formula  symmetry  system  theory  remark  result
a-InZnO (In:Zn = 5:1)  -  O atom (bonded to 2 In and 2 Zn; 3.66 Å from the defect) at an O vacancy holding two H (charge 0; as two H on metals; the missing O was bonded to 3 In; nearest metals In at 2.0 Å, In at 2.1 Å, In at 2.2 Å, In at 3.3 Å and Zn at 3.3 Å)  HSE06 on r2SCAN geometries  such values missed their lab check; a learned potential made the glass  ¹⁷O quadrupolar coupling constant C_Q 3.56 MHz
bixbyite In2O3  Ia-3  vanadium (V, which isn't a vacancy) on In's site, charge +1, spin 1/2, on the In site with 6 O at a mean 2.19 Å, about C2 symmetry, nucleus: In with 6 O at 2.11 to 2.38 Å, 3.39 Å from the atom with the most spin, mean of 2 alike  r2SCAN on HSE06 geometries  the isotropic part lacks core polarization  isotropic part of the ¹¹⁵In hyperfine interaction 30.1 MHz; ¹¹⁵In anisotropic HF coupling A$_{aniso}$ (A∥ = A$_{iso}$ + 2A_aniso) 0.49 MHz
NiSi  Pnma, #62  Al–C complex, with Al substituting for Si and C sitting off-center in the Ni vacancy,, MnP structure, supercell of 96 lattice sites, interatomic distance 4.11 Å, site-to-site distance 4.09 Å, 1 shared host neighbour(s), C bonded to 4 Si and 1 Ni  r2SCAN meta-GGA  -  closest C-Si contact 1.89 Å; C off-site displacement 0.91 Å
(111) superlattice composed of the perovskites BaTiO$_{3}$ and CaTiO$_{3}$  -  2 and 2 cation planes in turn, stress-free, space group R3, pseudocubic axes a ≤ b ≤ c, single domain at 0 K and fixed strain  DFT-LDA  the same calculation in r2SCAN+rVV10 missed its lab check; the cell is polar, so this may be a frozen ferroelectric's response  relative permittivity perpendicular to the layers, evaluated between ±1 MV/cm 68.0; polarization induced by 1 MV/cm normal to the layers, in the stiffer sense 4.82 μC/cm²; W$_{st}$ at 1 MV/cm out of plane, in the stiffer sense 2.30 J/cm³; out-of-plane induced polarization at a field of 1 MV/cm, softer sense 7.03 μC/cm²; stored energy density at 1 MV/cm applied perpendicular to the layers, softer field sense 3.84 J/cm³
InP  F-43m, #216  Li_i at the 90° P-core Shockley partial, Burgers vector 1/6⟨112⟩, line along ⟨110⟩, glide plane (111), core structure: glide set, with the double-period reconstruction, one defect per 16.7 Å of line  r2SCAN meta-GGA  not checked against measurements; includes the potential of a charged line, which depends on the cell  +1/-1 charge-state transition energy at the dislocation core, referenced to the bulk valence band edge 0.73 eV
hydrogen adatom on molybdenum (100)  -  -  transition-state theory on r2SCAN+rVV10  this method missed its lab check on barriers; the search for paths was incomplete; the slab's magnetism may be an artefact; the prefactor is assumed, and may be tenfold off  surface-diffusion hop rate per path, lowest-barrier direction, 25 °C 2.1e+08 s⁻¹; surface-diffusion hop rate per path, lowest-barrier direction, 100 °C 2.1e+09 s⁻¹; surface-diffusion hop rate per path, lowest-barrier direction, 250 °C 3.1e+10 s⁻¹; surface-diffusion hop rate per path, lowest-barrier direction, 400 °C 1.5e+11 s⁻¹
rutile SnO2  P42/mnm  Mo on Sn's site, charge +1, spin 1/2, about D2h symmetry, nucleus: O with 3 Sn at 2.05 to 2.08 Å, 3.8 Å from the atom with the most spin, mean of 4 alike  r2SCAN on HSE06 geometries  -  nuclear quadrupole coupling constant of ¹⁷O 6.45 MHz; Voronoi spin population of the atom 0.007 electrons
AlCTa$_{2}$  P6$_{3}$/mmc, #194  interstitial F atom (F$_{i}$), HF/H$_{2}$ atmosphere at 1 bar per gas, in the absence of compound formation  RPBE on rescaled r2SCAN geometries  not checked against measurements  base-10 logarithm of the solid solubility of fluorine at 100 °C in atoms per matrix atom -17.0; base-10 logarithm of the solid solubility of fluorine at 400 °C in atoms per matrix atom -11.5; base-10 logarithm of the solid solubility of fluorine at 800 °C in atoms per matrix atom -8.9
clean TiN(100)  -  surface Ti atom (bonded to 5 N, and to Si of the adsorbate; 0.1 Å below the adsorbate-free surface's top heavy atom) beside reacted SiBr4 (split into Br3Si (on Ti) and Br (on Ti)), surface coverage 0.86 nm⁻²  r2SCAN ΔSCF on r2SCAN+rVV10 geometries  its lab check passed, but had no case like this; other products may be lower  Ti 2p3/2 BE shift from the substrate signal 0.06 eV; Ti 2p3/2 XPS shift due to initial-state effects, measured from the substrate's own peak 0.06 eV; Ti 2p3/2 XPS shift due to final-state effects, measured from the substrate's own peak 0.00 eV
a-InZnO (In:Zn = 2:1)  -  In atom (bonded to 6 O; 3.74 Å from the defect) at an O vacancy (charge +2; the missing O was bonded to 3 In and 1 Zn; nearest metals Zn at 2.0 Å, In at 2.4 Å, In at 2.5 Å, In at 2.6 Å and In at 3.3 Å)  HSE06 on r2SCAN geometries  such values missed their lab check, which had only other elements; a learned potential made the glass  ¹¹⁵In NQCC (C_Q) -116 MHz
polar orthorhombic (Pca21) ZrO$_{2}$ with Ca on 6.25% of the cation sites and compensating vacancies on 3.12% of the O sites  -  (001) film, +2% biaxial strain, one Zr$_{30}$Ca$_{2}$O$_{62}$ SQS  r2SCAN+rVV10  the polar phase is strongly distorted  mean Born effective charge on Ca atoms 2.51 e; mean Born effective charge on Zr atoms 5.34 e; mean Born effective charge on O atoms -2.67 e
cubic Y2O3  Ia-3  Zr on Y's site next to a vacancy of Y, in its lowest form at each charge  DD-r2SCAN  not checked against measurements  defect relaxation volume in charge state -2 at E$_{F}$ = E$_{VBM}$ 3.2 Å^3; relaxation volume in charge state -2 with the Fermi level at the conduction band minimum -6.1 Å^3; min. slope of formation energy vs. (001) biaxial tensile strain across orientational variants of the defect, q = -2, E$_{F}$ = VBM -61 meV/%; upper bound over defect orientations of the formation energy change per unit tensile biaxial strain in the (001) plane, charge -2, Fermi level at VBM -7 meV/%; strain sensitivity of the defect formation energy under [110] uniaxial tensile stress, signed minimum over orientations (q = -2, Fermi level at VBM) -67 meV/%; max ∂E$_{form}$/∂ε for [110] uniaxial stress, tension positive, maximum taken over orientations, charge state q = -2, ε$_{F}$ = VBM 46 meV/%
formation of CH$_{2}$C(CH$_{2}$)N* and CHC* from CH$_{2}$C(CH$_{2}$)NCHC* on the Si-terminated (111) face of NiSi$_{2}$ precoated with silicon at 15.6 at./nm²  -  in-plane cell area 1.15 nm²  harmonic transition-state theory on rev-vdW-DF2  this method missed its lab check on clean surfaces' barriers; the surface itself rearranges; the barrier may be too high, as the path starts above the reactants' lowest state  log10 of the forward rate constant in s⁻¹ at 200 °C -0.2; log10 of the forward rate constant in s⁻¹ at 300 °C 2.3; log10 of the forward rate constant in s⁻¹ at 400 °C 4.0
rock-salt MgO  -  Ga-Ga pair (Ga$_{Mg}$–Ga$_{Mg}$), charge +1, spin 1/2, about C2v symmetry, nucleus: O with 1 Ga at 2.04 Å and 5 Mg at 2.11 to 2.19 Å, 4.74 Å from the atom with the most spin, mean of 2 alike  HSE06 hybrid DFT  this charge is never the stable one  ¹⁷O principal hyperfine coupling constant (smallest in magnitude) -10.0 MHz; oxygen-17 hyperfine interaction tensor eigenvalue with the middle absolute value -10.1 MHz; ¹⁷O A-tensor eigenvalue of largest magnitude -11.5 MHz; core-polarization contribution to the ¹⁷O isotropic hyperfine coupling constant 0.10 MHz
the reactant complex of the gas-phase abstraction Ta(CH3)3Cl2 + O → Ta(CH2)(CH3)2Cl2 + OH  -  triplet  r2SCAN-D4//ωB97X-D3(BJ)  not checked against measurements  298 K enthalpy referenced to the isolated reactants -308.6 kJ mol⁻¹
missing Si atom close to the Si$_{3}$N$_{4}$/Si(111) heterointerface  -  d = 4.6 Å into Si from interface 1, 4 bonded Si neighbours  HSE06 hybrid DFT  one site in one model  total spin moment in charge state -1 1 μ_B; d(Si–Si), shortest across the vacancy in the -1 charge state 2.73 Å; largest atomic Hirshfeld spin population, on Si, charge state -1 0.29 μ_B
2H-AlN  -  Mg-Ti pair (Mg$_{Al}$–Ti$_{Al}$), most favourable atomic arrangement for each defect charge  HSE06 hybrid DFT  not checked against measurements  lowest eigenvalue of the elastic dipole tensor in charge state -1, with the Fermi level at the VBM (positive for lattice expansion) 2.0 eV; middle of the three eigenvalues of the elastic dipole P, charge state q = -1, Fermi level pinned at the VBM, P > 0 for expansion 18.8 eV; largest elastic dipole eigenvalue at charge -1, Fermi energy at the valence-band maximum (positive if the lattice expands) 19.7 eV
a-InGaO (In:Ga = 2:1)  -  H atom (of a hydroxyl; nearest O at 0.971 and 2.48 Å; its O has Ga at 2.04 Å (which has 6 O), In at 2.32 Å (5 O), In at 2.39 Å (6 O)) at interstitial H (charge +1; as a hydroxyl; nearest metals Ga at 2.4 Å, In at 2.6 Å, Ga at 2.9 Å, In at 2.9 Å and In at 3.1 Å)  r2SCAN meta-GGA  such values missed their lab check, which had only other elements; a learned potential made the glass  ²H quadrupolar coupling constant (C_Q) 0.286 MHz; EFG asymmetry parameter η 0.04
H:Si(100)-2×1 with both atoms of every dimer singly terminated  -  reaction Si-H* + AlMe3 → Si-Me* + AlHMe2 (ligand's swap with surface hydrogen), in-plane supercell area of 1.18 nm²  r2SCAN+rVV10  -  TS bond length of the new Si-C bond 2.42 Å; TS bond length of the new Al-H bond 1.70 Å; saddle-point distance R(Si···H) of the bond broken in the reaction 1.65 Å; saddle-point distance R(Al···C) of the bond broken in the reaction 2.07 Å
GaInO$_{4}$Zn  P2/m, #10  N-W pair (N$_{O}$–W$_{In}$), Ga and Zn ordered in rows, charge +1, spin 1/2, on the In site with 6 O at a mean 2.19 Å and the O site with 1 Ga and 3 In at a mean 2.15 Å, about Cs symmetry, nucleus: O with 1 Zn at 2.02 Å, 1 W at 2.05 Å and 2 In at 2.19 to 2.24 Å, 2.05 Å from the atom with the most spin, mean of 2 alike  HSE06 hybrid DFT  sensitive to the k-mesh  ¹⁷O principal hyperfine coupling constant (smallest in magnitude) -1.31 MHz; oxygen-17 hyperfine interaction tensor eigenvalue with the middle absolute value -4.08 MHz; ¹⁷O A-tensor eigenvalue of largest magnitude -15.9 MHz; core-polarization contribution to the ¹⁷O isotropic hyperfine coupling constant 1.49 MHz
the reaction SiH3CH3* → SiH2CH3* + H* on Si-terminated tetragonal MoSi2(112) precovered with 4.0 N(CH3)2 per nm²  -  1.24 nm² cell  r2SCAN+rVV10//rev-vdW-DF2  the same calculation in rev-vdW-DF2 missed its lab check on clean surfaces' barriers; the barrier may be too high, as the path starts above the reactants' lowest state; the saddle has no imaginary mode on a rigid slab; the barrier may be too low, as DFT didn't follow the whole path; it binds differently on the clean surface  transition-state energy relative to that on the clean surface, both referenced to the gas phase 0.60 eV
reaction Ni(tmeda)Cl2* → Ni(CH3N(CH2)CH2CH2N(CH3)CH3)Cl2* + H* on Al/Ni-terminated NiAl(110) precovered with 21.9 Ni per nm²  -  1.64 nm² cell, tmeda: tetramethylethylenediamine  rev-vdW-DF2  this method missed its lab check on clean surfaces' barriers; the program warned about an electronic state  saddle-point energy with respect to the gaseous reactant -1.86 eV; transition-state energy relative to that on the clean surface, both referenced to the gas phase -1.59 eV
Co/Si-terminated CoSi$_{2}$(110) with one Si atom 3.8 Å below the surface replaced by In  -  -  rev-vdW-DF2  -  vertical offset of In above the highest atoms of the clean substrate -3.71 Å; off-site displacement of In 0.09 Å; distance from the indium atom to its nearest cobalt neighbor 2.47 Å; distance from the indium atom to its nearest silicon neighbor 2.72 Å; Bader charge of the indium atom 0.48 e; maximum host-atom displacement Δr$_{max}$ 0.28 Å
the aqueous oxidation of the Ge-Ge bond of GeH2(OH)-GeH3 (a cluster model of germanium) by H2O2 with HCl  -  3 further explicit waters, etchant at 1 mol/L, its parts already together, multistep oxidation  ωB97M-V/C-PCM//B3LYP-D4  this method missed its lab check; probably too high, as this functional overestimates saddles with a long O-O bond  Gibbs energy of the third transition state relative to the separated reactants (2 Ge-O bonds form, Ge-Ge breaks and O-O breaks, 25 °C) 104.4 kJ/mol